Relaxed structures from a DFT study of Se on As's site next to a vacancy of As in GaAs (F-43m)

They can include metastable forms and reference structures, such as a clean host or a free molecule. Learned potentials proposed many of the starting structures, and made any amorphous part.

A periodic cell (As106Ga108Se, charge -2), relaxed in HSE06:
215
Lattice="0 0 -17.0037 17.0042 0 0 0 -17.0043 0" pbc="T T T"
Ga 5.627 -16.992 -16.955
Ga 2.842 -14.187 -16.972
Ga 8.502 -14.175 -17
Ga 5.665 -11.339 -16.998
Ga 8.516 -8.516 -16.999
Ga 14.175 -8.502 -17
Ga 5.733 -5.734 -16.981
Ga 11.339 -5.665 -16.998
Ga 16.993 -5.627 -16.955
Ga 14.187 -2.842 -16.972
As 1.488 -4.127 -15.75
As 1.361 -15.701 -15.746
As 4.128 -1.488 -15.749
As 15.701 -1.361 -15.746
As 7.094 -15.586 -15.574
As 12.763 -15.596 -15.593
As 9.925 -12.758 -15.584
As 15.596 -12.763 -15.593
As 4.248 -12.738 -15.57
As 1.415 -9.917 -15.586
As 7.081 -9.915 -15.582
As 12.758 -9.925 -15.584
As 4.23 -7.071 -15.591
As 9.915 -7.081 -15.582
As 15.586 -7.094 -15.575
As 7.071 -4.23 -15.591
As 12.738 -4.248 -15.57
As 9.917 -1.415 -15.586
Ga 0.035 -14.247 -14.255
Ga 0.017 -2.828 -14.284
Ga 2.828 -0.016 -14.284
Ga 14.247 -0.035 -14.255
Ga 5.662 -14.174 -14.167
Ga 11.347 -14.184 -14.172
Ga 2.831 -11.331 -14.159
Ga 8.501 -11.341 -14.169
Ga 14.184 -11.347 -14.172
Ga -0.001 -8.5 -14.161
Ga 5.657 -8.49 -14.172
Ga 11.341 -8.501 -14.169
Ga 8.49 -5.657 -14.172
Ga 14.174 -5.662 -14.167
Ga 2.781 -5.578 -14.249
Ga 5.578 -2.781 -14.248
Ga 11.331 -2.831 -14.159
Ga 8.501 0.001 -14.161
As 4.224 -15.61 -12.794
As 15.602 -15.602 -12.785
As 1.407 -12.784 -12.785
As 12.76 -12.76 -12.753
As 9.919 -9.919 -12.754
As 1.425 -7.052 -12.784
As 7.074 -7.074 -12.751
As 4.234 -4.234 -12.784
As 15.61 -4.224 -12.795
As 1.415 -1.415 -12.808
As 7.053 -1.425 -12.784
As 12.784 -1.407 -12.785
As 9.926 -15.592 -12.744
As 7.082 -12.754 -12.749
As 4.244 -9.905 -12.743
As 15.592 -9.926 -12.744
As 12.754 -7.082 -12.749
As 9.905 -4.244 -12.743
Ga 2.829 -14.19 -11.358
Ga 14.19 -14.19 -11.353
Ga 0.003 -5.644 -11.36
Ga 5.644 -5.644 -11.35
Ga 2.816 -2.816 -11.365
Ga 14.191 -2.829 -11.358
Ga 0.015 -0.015 -11.364
Ga 5.644 -0.003 -11.36
Ga 8.498 -14.176 -11.332
Ga 0.007 -11.359 -11.342
Ga 5.661 -11.338 -11.333
Ga 11.34 -11.34 -11.339
Ga 2.822 -8.474 -11.341
Ga 8.498 -8.498 -11.34
Ga 14.176 -8.498 -11.332
Ga 11.338 -5.661 -11.333
Ga 8.475 -2.822 -11.341
Ga 11.359 -0.006 -11.342
As 1.416 -15.599 -9.921
As 7.065 -15.595 -9.928
As 12.772 -15.595 -9.916
As 4.241 -12.769 -9.926
As 9.919 -12.755 -9.92
As 15.595 -12.772 -9.916
As 1.416 -9.915 -9.921
As 7.081 -9.916 -9.92
As 12.754 -9.919 -9.92
As 4.239 -7.062 -9.914
As 9.916 -7.081 -9.92
As 15.595 -7.065 -9.928
As 1.414 -4.234 -9.922
As 7.062 -4.239 -9.914
As 12.769 -4.241 -9.926
As 4.234 -1.414 -9.922
As 9.915 -1.416 -9.921
As 15.599 -1.416 -9.921
Ga 0.005 -14.191 -8.484
Ga 5.65 -14.189 -8.491
Ga 11.342 -14.177 -8.51
Ga 2.823 -11.354 -8.502
Ga 8.498 -11.339 -8.502
Ga 14.177 -11.342 -8.51
Ga 0.005 -8.477 -8.499
Ga 5.658 -8.495 -8.51
Ga 11.339 -8.498 -8.502
Ga 8.495 -5.658 -8.51
Ga 2.823 -5.643 -8.485
Ga 14.189 -5.65 -8.491
Ga 0.011 -2.819 -8.48
Ga 5.643 -2.823 -8.485
Ga 11.354 -2.823 -8.502
Ga 2.819 -0.011 -8.48
Ga 8.477 -0.004 -8.499
Ga 14.191 -0.005 -8.483
As 4.236 -15.6 -7.057
As 9.911 -15.591 -7.098
As 1.425 -12.777 -7.062
As 7.077 -12.759 -7.089
As 12.755 -12.755 -7.091
As 4.246 -9.923 -7.097
As 9.918 -9.918 -7.086
As 15.591 -9.911 -7.098
As 7.081 -7.081 -7.092
As 12.759 -7.077 -7.089
As 1.406 -7.049 -7.055
As 9.923 -4.246 -7.097
As 15.6 -4.236 -7.057
As 7.049 -1.406 -7.055
As 12.777 -1.425 -7.062
As 15.61 -15.61 -7.049
As 4.221 -4.221 -7.049
As 1.413 -1.413 -7.039
Ga 8.494 -14.182 -5.67
Ga 14.175 -14.175 -5.67
Ga 0.001 -11.333 -5.679
Ga 5.654 -11.345 -5.671
Ga 11.339 -11.339 -5.669
Ga 2.825 -8.506 -5.681
Ga 8.498 -8.498 -5.671
Ga 14.182 -8.494 -5.67
Ga 5.659 -5.659 -5.682
Ga 11.345 -5.654 -5.671
Ga 8.506 -2.825 -5.681
Ga 11.333 -0.001 -5.679
Ga 2.802 -14.229 -5.6
Ga 0.03 -5.594 -5.583
Ga 2.817 -2.818 -5.568
Ga 14.229 -2.803 -5.6
Ga 0.009 -0.009 -5.563
Ga 5.594 -0.03 -5.583
As 12.74 -15.588 -4.266
As 9.915 -12.757 -4.256
As 15.588 -12.74 -4.266
As 1.416 -9.917 -4.252
As 7.083 -9.925 -4.259
As 12.757 -9.915 -4.256
As 4.258 -7.097 -4.268
As 9.925 -7.083 -4.259
As 7.097 -4.258 -4.268
As 9.917 -1.416 -4.252
As 7.075 -15.59 -4.247
As 4.246 -12.759 -4.25
As 15.59 -7.075 -4.247
As 12.758 -4.246 -4.25
As 1.474 -15.676 -4.12
As 1.349 -4.115 -4.089
As 15.676 -1.475 -4.121
As 4.115 -1.349 -4.089
Ga 14.184 -17 -2.868
Ga 17 -14.184 -2.868
Ga 2.785 -5.694 -2.908
Ga 5.694 -2.786 -2.908
Ga 5.673 -14.161 -2.824
Ga 11.335 -14.177 -2.838
Ga 2.823 -11.35 -2.829
Ga 8.505 -11.336 -2.834
Ga 14.177 -11.335 -2.838
Ga 0.007 -8.489 -2.829
Ga 5.661 -8.518 -2.838
Ga 11.336 -8.505 -2.834
Ga 8.518 -5.661 -2.838
Ga 14.161 -5.673 -2.824
Ga 11.35 -2.823 -2.829
Ga 8.489 -0.007 -2.829
Ga 0.142 -2.591 -2.26
Ga 2.592 -0.143 -2.26
As 15.574 -15.574 -1.454
Se 4.32 -4.32 -1.461
As 9.916 -15.593 -1.417
As 4.288 -15.543 -1.391
As 1.418 -12.771 -1.418
As 12.758 -12.758 -1.423
As 7.096 -12.742 -1.412
As 4.246 -9.925 -1.417
As 9.927 -9.927 -1.418
As 15.593 -9.916 -1.417
As 1.409 -7.063 -1.398
As 7.112 -7.112 -1.439
As 12.742 -7.096 -1.412
As 15.543 -4.288 -1.391
As 9.925 -4.246 -1.417
As 7.063 -1.409 -1.398
As 12.771 -1.418 -1.418
Ga 2.476 -2.474 -0.69
Ga 0.228 -0.227 -0.602
Ga 14.184 -14.184 -0.009
Ga 0.01 -11.347 -0.01
Ga 11.346 -11.346 -0.002
Ga 2.828 -8.501 -0.01
Ga 8.501 -2.828 -0.01
Ga 11.347 -0.01 -0.01

A periodic cell (As106Ga108Se, charge -1, net moment 1 μB), relaxed in HSE06:
215
Lattice="0 0 -17.0037 17.0042 0 0 0 -17.0043 0" pbc="T T T"
Ga 2.821 -14.196 -16.985
Ga 8.502 -14.181 -16.994
Ga 14.191 -14.191 -16.989
Ga 0.007 -11.341 -16.99
Ga 5.666 -11.344 -16.993
Ga 11.344 -11.344 -16.994
Ga 8.504 -8.505 -16.998
Ga 14.181 -8.503 -16.993
Ga 11.342 -5.668 -16.993
Ga 14.191 -2.822 -16.982
Ga 11.339 -0.007 -16.989
Ga 0.042 -5.606 -16.912
Ga 5.604 -0.04 -16.915
Ga 0.033 -0.048 -16.834
As 1.507 -4.028 -15.8
As 4.026 -1.504 -15.801
As 7.084 -15.592 -15.583
As 12.749 -15.588 -15.569
As 4.251 -12.764 -15.581
As 9.915 -12.752 -15.579
As 15.587 -12.75 -15.569
As 1.421 -9.913 -15.581
As 7.075 -9.91 -15.583
As 12.751 -9.915 -15.579
As 9.908 -7.076 -15.583
As 15.592 -7.085 -15.582
As 4.217 -7.036 -15.6
As 12.761 -4.253 -15.579
As 7.036 -4.217 -15.6
As 9.913 -1.421 -15.581
As 1.418 -15.546 -15.497
As 15.538 -1.423 -15.489
Ga 2.736 -5.527 -14.286
Ga 5.524 -2.738 -14.288
Ga 5.67 -14.181 -14.16
Ga 11.332 -14.17 -14.16
Ga 2.836 -11.337 -14.168
Ga 8.495 -11.33 -14.166
Ga 14.17 -11.333 -14.16
Ga 0.002 -8.492 -14.16
Ga 5.646 -8.468 -14.191
Ga 11.33 -8.495 -14.166
Ga 14.18 -5.671 -14.159
Ga 8.467 -5.647 -14.191
Ga 0.044 -2.897 -14.215
Ga 11.335 -2.836 -14.167
Ga 2.894 -0.044 -14.215
Ga 8.491 -0.003 -14.16
Ga 0 -14.141 -14.122
Ga 14.137 0 -14.119
As 4.25 -15.597 -12.751
As 4.251 -9.905 -12.764
As 7.074 -7.075 -12.762
As 1.429 -7.04 -12.797
As 9.904 -4.252 -12.763
As 15.596 -4.252 -12.75
As 4.226 -4.227 -12.804
As 1.414 -1.415 -12.779
As 7.038 -1.43 -12.798
As 9.916 -15.591 -12.743
As 15.581 -15.582 -12.729
As 7.084 -12.751 -12.748
As 12.754 -12.754 -12.741
As 1.423 -12.729 -12.719
As 9.917 -9.918 -12.749
As 15.591 -9.917 -12.742
As 12.75 -7.085 -12.747
As 12.727 -1.424 -12.717
Ga 2.825 -8.475 -11.366
Ga 5.64 -5.641 -11.378
Ga 2.825 -2.825 -11.362
Ga 8.473 -2.826 -11.367
Ga 2.84 -14.18 -11.334
Ga 8.501 -14.171 -11.33
Ga 14.171 -14.171 -11.315
Ga 0.001 -11.325 -11.311
Ga 5.664 -11.329 -11.34
Ga 11.336 -11.337 -11.329
Ga 8.495 -8.495 -11.343
Ga 14.171 -8.502 -11.329
Ga 0.002 -5.674 -11.343
Ga 11.329 -5.665 -11.34
Ga 14.18 -2.84 -11.333
Ga 0.014 -0.015 -11.345
Ga 5.673 -0.002 -11.344
Ga 11.324 -0.002 -11.311
As 1.42 -15.595 -9.913
As 7.09 -15.595 -9.913
As 12.756 -15.594 -9.899
As 4.256 -12.756 -9.917
As 9.924 -12.759 -9.91
As 15.594 -12.756 -9.899
As 1.43 -9.905 -9.919
As 7.088 -9.92 -9.921
As 12.758 -9.925 -9.909
As 4.254 -7.078 -9.94
As 9.92 -7.088 -9.92
As 15.595 -7.09 -9.912
As 1.421 -4.252 -9.926
As 7.077 -4.254 -9.94
As 12.757 -4.257 -9.917
As 4.251 -1.422 -9.927
As 9.905 -1.431 -9.92
As 15.594 -1.42 -9.913
Ga 0.009 -14.184 -8.486
Ga 5.671 -14.178 -8.497
Ga 11.342 -14.175 -8.486
Ga 2.836 -11.343 -8.5
Ga 8.505 -11.34 -8.499
Ga 14.175 -11.342 -8.486
Ga 0.003 -8.513 -8.497
Ga 5.665 -8.5 -8.516
Ga 11.34 -8.505 -8.499
Ga 2.837 -5.672 -8.516
Ga 8.5 -5.666 -8.516
Ga 14.178 -5.671 -8.496
Ga 0.011 -2.841 -8.501
Ga 5.672 -2.837 -8.516
Ga 11.343 -2.837 -8.5
Ga 2.842 -0.011 -8.501
Ga 8.513 -0.003 -8.499
Ga 14.184 -0.009 -8.486
As 4.258 -15.601 -7.075
As 9.931 -15.599 -7.07
As 15.606 -15.606 -7.06
As 1.43 -12.769 -7.067
As 7.094 -12.764 -7.08
As 12.765 -12.765 -7.067
As 4.26 -9.926 -7.089
As 9.929 -9.929 -7.08
As 15.599 -9.932 -7.069
As 1.431 -7.1 -7.092
As 7.095 -7.095 -7.096
As 12.764 -7.094 -7.079
As 4.265 -4.266 -7.1
As 9.927 -4.261 -7.089
As 15.602 -4.257 -7.074
As 1.427 -1.426 -7.077
As 7.102 -1.431 -7.095
As 12.768 -1.429 -7.068
Ga 8.511 -14.181 -5.657
Ga 5.672 -11.349 -5.667
Ga 11.347 -11.346 -5.657
Ga 2.838 -8.52 -5.669
Ga 8.51 -8.51 -5.67
Ga 14.182 -8.511 -5.656
Ga 0.014 -5.694 -5.673
Ga 5.681 -5.681 -5.68
Ga 11.349 -5.672 -5.667
Ga 2.855 -2.852 -5.68
Ga 8.52 -2.838 -5.67
Ga 5.698 -0.013 -5.678
Ga 2.838 -14.202 -5.638
Ga 14.186 -14.186 -5.648
Ga 0.009 -11.356 -5.647
Ga 14.201 -2.838 -5.639
Ga 0.022 -0.019 -5.631
Ga 11.355 -0.009 -5.648
As 7.1 -9.937 -4.253
As 4.282 -7.116 -4.263
As 9.938 -7.101 -4.253
As 1.461 -4.295 -4.267
As 7.117 -4.283 -4.264
As 4.304 -1.46 -4.274
As 1.459 -15.65 -4.19
As 7.09 -15.596 -4.24
As 12.784 -15.611 -4.224
As 4.255 -12.762 -4.243
As 9.935 -12.769 -4.239
As 15.612 -12.786 -4.223
As 1.423 -9.924 -4.239
As 12.77 -9.935 -4.239
As 15.597 -7.089 -4.239
As 12.762 -4.255 -4.242
As 15.646 -1.453 -4.192
As 9.924 -1.423 -4.239
Ga 5.718 -2.869 -2.851
Ga 0.019 -14.221 -2.793
Ga 5.669 -14.179 -2.822
Ga 11.354 -14.19 -2.819
Ga 14.191 -11.355 -2.819
Ga 2.837 -11.348 -2.822
Ga 8.515 -11.35 -2.828
Ga 0.022 -8.491 -2.814
Ga 5.682 -8.53 -2.832
Ga 11.351 -8.515 -2.828
Ga 2.869 -5.716 -2.848
Ga 8.531 -5.683 -2.832
Ga 14.178 -5.669 -2.821
Ga 0.09 -2.915 -2.793
Ga 11.347 -2.836 -2.821
Ga 2.918 -0.108 -2.793
Ga 8.491 -0.021 -2.815
Ga 14.217 -0.016 -2.792
As 4.271 -15.597 -1.392
As 9.918 -15.6 -1.409
As 1.422 -12.762 -1.402
As 7.091 -12.756 -1.407
As 12.766 -12.766 -1.4
As 4.253 -9.926 -1.41
As 9.925 -9.925 -1.409
As 15.6 -9.919 -1.408
As 1.418 -7.057 -1.389
As 7.095 -7.095 -1.432
As 12.757 -7.091 -1.407
As 9.925 -4.254 -1.41
As 15.595 -4.272 -1.386
Se 4.219 -4.217 -1.416
As 7.057 -1.417 -1.39
As 12.761 -1.422 -1.402
As 15.635 -15.636 -1.344
Ga 1.428 -1.414 -1.245
Ga 2.837 -8.494 -0.001
Ga 5.677 -5.677 -0.026
Ga 8.493 -2.837 -0.002

A periodic cell (As106Ga108Se), relaxed in HSE06:
215
Lattice="0 0 -17.0037 17.0042 0 0 0 -17.0043 0" pbc="T T T"
Ga 8.555 -14.215 -16.981
Ga 14.16 -14.189 -16.998
Ga 16.96 -11.366 -16.974
Ga 11.345 -11.344 -16.996
Ga 8.558 -8.475 -16.951
Ga 5.638 -5.758 -16.991
Ga 11.341 -0.034 -16.999
As 4.178 -7.299 -15.775
As 4.321 -12.606 -15.734
As 1.421 -9.927 -15.655
As 1.445 -15.551 -15.603
As 7.09 -15.592 -15.587
As 12.751 -15.612 -15.581
As 9.947 -12.77 -15.57
As 15.553 -12.774 -15.566
As 12.759 -9.922 -15.58
As 9.963 -7.062 -15.555
As 15.589 -7.086 -15.601
As 1.431 -4.276 -15.605
As 7.054 -4.29 -15.6
As 12.763 -4.24 -15.59
As 4.251 -1.426 -15.598
As 9.9 -1.438 -15.589
As 15.612 -1.412 -15.594
As 7.182 -9.918 -15.525
Ga 5.677 -14.09 -14.25
Ga 2.847 -5.784 -14.276
Ga 2.846 -16.987 -14.188
Ga 0.01 -14.168 -14.172
Ga 11.351 -14.188 -14.152
Ga 2.855 -11.317 -14.234
Ga 14.16 -11.342 -14.151
Ga 0.016 -8.506 -14.207
Ga 5.653 -8.515 -14.22
Ga 11.358 -8.506 -14.15
Ga 8.494 -5.67 -14.168
Ga 14.176 -5.667 -14.176
Ga 5.658 -2.856 -14.179
Ga 0.022 -2.842 -14.181
Ga 11.333 -2.838 -14.169
Ga 8.493 -0.012 -14.162
Ga 14.186 -0.009 -14.168
Ga 8.555 -11.359 -14.125
As 15.599 -15.588 -12.753
As 4.269 -15.536 -12.804
As 1.445 -12.737 -12.789
As 4.255 -9.923 -12.772
As 15.601 -9.919 -12.765
As 1.423 -7.103 -12.774
As 7.064 -7.096 -12.777
As 4.233 -4.311 -12.811
As 9.912 -4.253 -12.751
As 15.595 -4.247 -12.763
As 1.431 -1.407 -12.769
As 7.07 -1.431 -12.754
As 12.754 -1.419 -12.755
As 9.912 -15.596 -12.744
As 7.09 -12.753 -12.748
As 12.751 -12.759 -12.728
As 9.946 -9.917 -12.723
As 12.767 -7.08 -12.741
Ga 5.662 -16.979 -11.362
Ga 2.846 -14.152 -11.354
Ga 0.025 -11.333 -11.354
Ga 0.009 -5.671 -11.356
Ga 5.662 -5.675 -11.354
Ga 2.841 -2.849 -11.372
Ga 8.493 -14.178 -11.324
Ga 14.186 -14.172 -11.327
Ga 5.664 -11.333 -11.34
Ga 11.341 -11.341 -11.302
Ga 2.841 -8.512 -11.349
Ga 8.484 -8.506 -11.345
Ga 14.181 -8.505 -11.332
Ga 11.327 -5.672 -11.331
Ga 8.496 -2.838 -11.331
Ga 14.172 -2.836 -11.34
Ga 0.012 0.001 -11.337
Ga 11.338 -0.004 -11.332
As 1.431 -15.571 -9.929
As 7.07 -15.586 -9.905
As 12.754 -15.585 -9.917
As 9.9 -12.751 -9.898
As 4.251 -12.742 -9.91
As 15.613 -12.746 -9.924
As 1.427 -9.917 -9.917
As 7.075 -9.92 -9.914
As 12.756 -9.914 -9.898
As 4.249 -7.089 -9.925
As 9.894 -7.087 -9.917
As 15.597 -7.081 -9.923
As 7.071 -4.258 -9.921
As 1.416 -4.242 -9.938
As 12.747 -4.25 -9.923
As 4.244 -1.4 -9.936
As 9.914 -1.419 -9.917
As 15.587 -1.41 -9.926
Ga 2.841 -16.968 -8.487
Ga 14.172 -17 -8.5
Ga 0.022 -14.159 -8.494
Ga 5.658 -14.161 -8.48
Ga 11.333 -14.171 -8.498
Ga 2.844 -11.319 -8.481
Ga 8.476 -11.335 -8.475
Ga 14.191 -11.333 -8.502
Ga 0.003 -8.502 -8.506
Ga 5.655 -8.509 -8.496
Ga 11.302 -8.506 -8.489
Ga 2.83 -5.661 -8.526
Ga 8.479 -5.674 -8.488
Ga 14.165 -5.669 -8.51
Ga 0.001 -2.824 -8.512
Ga 5.663 -2.821 -8.515
Ga 11.33 -2.836 -8.5
Ga 8.496 -0.005 -8.498
As 9.912 -15.589 -7.083
As 15.595 -15.577 -7.089
As 1.431 -12.735 -7.06
As 12.763 -12.75 -7.096
As 15.595 -9.91 -7.077
As 1.408 -7.058 -7.099
As 7.06 -7.101 -7.056
As 12.733 -7.082 -7.096
As 9.904 -4.253 -7.084
As 4.229 -4.239 -7.097
As 15.576 -4.237 -7.099
As 1.416 -1.398 -7.094
As 7.071 -1.415 -7.078
As 12.747 -1.413 -7.086
As 4.233 -15.529 -7.025
As 7.054 -12.74 -7.046
As 4.261 -9.908 -7.043
As 9.877 -9.915 -7.047
Ga 0.009 -16.984 -5.665
Ga 5.662 -16.987 -5.661
Ga 8.494 -14.172 -5.666
Ga 14.176 -14.164 -5.669
Ga 0.015 -11.319 -5.651
Ga 11.345 -11.335 -5.679
Ga 2.799 -8.477 -5.681
Ga 14.148 -8.499 -5.683
Ga 5.638 -5.655 -5.681
Ga 11.325 -5.667 -5.669
Ga 16.983 -5.655 -5.681
Ga 2.83 -2.81 -5.675
Ga 8.479 -2.848 -5.662
Ga 14.165 -2.826 -5.667
Ga 11.327 -0.005 -5.664
Ga 2.847 -14.065 -5.552
Ga 5.638 -11.349 -5.578
Ga 8.454 -8.505 -5.59
As 12.767 -15.599 -4.256
As 9.964 -12.785 -4.274
As 15.589 -12.739 -4.251
As 12.751 -9.92 -4.253
As 15.539 -7.055 -4.281
As 1.408 -4.237 -4.278
As 12.733 -4.24 -4.254
As 15.597 -1.412 -4.255
As 1.423 -15.567 -4.233
As 7.064 -15.563 -4.24
As 1.411 -9.87 -4.227
Se 4.279 -7.141 -4.196
As 9.923 -7.097 -4.239
As 7.06 -4.28 -4.235
As 4.249 -1.411 -4.247
As 9.894 -1.419 -4.249
As 7.037 -9.943 -4.147
As 4.178 -12.565 -4.037
Ga 8.558 -11.389 -2.862
Ga 16.948 -8.46 -2.876
Ga 2.799 -5.655 -2.859
Ga 2.841 -16.992 -2.824
Ga 8.484 -16.996 -2.83
Ga 11.358 -14.19 -2.83
Ga 0.016 -14.133 -2.83
Ga 5.653 -14.12 -2.822
Ga 14.169 -11.331 -2.829
Ga 11.337 -8.518 -2.818
Ga 8.454 -5.746 -2.831
Ga 14.148 -5.653 -2.837
Ga 0.003 -2.83 -2.834
Ga 5.655 -2.84 -2.828
Ga 11.302 -2.847 -2.83
Ga 14.181 -0.004 -2.831
Ga 2.83 -10.917 -2.479
Ga 5.905 -9.356 -1.98
As 1.411 -7.109 -1.466
As 4.255 -15.568 -1.413
As 9.946 -15.618 -1.419
As 15.601 -15.575 -1.417
As 7.182 -12.816 -1.419
As 12.759 -12.76 -1.414
As 1.421 -12.685 -1.409
As 9.922 -9.932 -1.404
As 15.586 -9.915 -1.421
As 7.037 -7.189 -1.394
As 12.751 -7.083 -1.416
As 4.261 -4.294 -1.428
As 9.877 -4.289 -1.421
As 15.595 -4.259 -1.426
As 1.427 -1.419 -1.419
As 7.075 -1.422 -1.417
As 12.756 -1.438 -1.422
Ga 2.831 -8.857 -0.42
Ga 5.871 -11.187 -0.15
Ga 0.025 -16.987 -0.003
Ga 5.664 -17 -0.003
Ga 2.855 -14.107 -0.02
Ga 14.169 -8.507 -0.005
Ga 0.014 -5.685 -0.017
Ga 11.345 -5.657 -0.001
Ga 2.844 -2.855 -0.018
Ga 8.476 -2.86 -0.001
Ga 14.191 -2.834 -0.003
